First-principles data

orthorhombic ordered BeTe$_{0.5}$Se$_{0.5}$(120) surface (#33) by r2SCAN+rVV10 → surface energy 0.57 J m⁻²
CuB3P2S2 (P-4m2), (110) surface by r²SCAN → surface energy 1.19 J m⁻²
trigonal Mo$_6$V$_2$Ti(11-20) surface (#162) by r²SCAN → surface energy 3.11 J m⁻²
VFeO$_4$-IV(110) surface by r2SCAN+U → surface energy 0.92 J m⁻²
tetragonal GeS$_2$(001) surface (#137) by r2SCAN+rVV10 → surface energy 0.13 J m⁻²
hexagonal BiIn(21-30) surface (#187) by PBEsol → surface energy 0.31 J m⁻²
tetragonal CuAg$_2$SbTe$_4$(110) surface (#121) by r2SCAN+rVV10 → surface energy 0.36 J m⁻²
rhombohedral ordered Ge$_{0.8}$Si$_{0.2}$Te(11-20) surface (#160) by r2SCAN+rVV10 → surface energy 0.48 J m⁻²
monoclinic AlGa$_2$OsTcGe(11-1) surface (#5) by r²SCAN (remark: may be polar) → surface energy 1.75 J m⁻²
monoclinic ZnCu$_2$GeTeS$_3$(021) surface (#8) by r²SCAN (remark: may be polar) → surface energy 0.45 J m⁻²
trigonal V$_2$Ti(20-21) surface (#164) by r2SCAN+rVV10 → surface energy 2.32 J m⁻²
orthorhombic Be$_3$Ru(011) surface (#51) by r²SCAN → surface energy 2.66 J m⁻²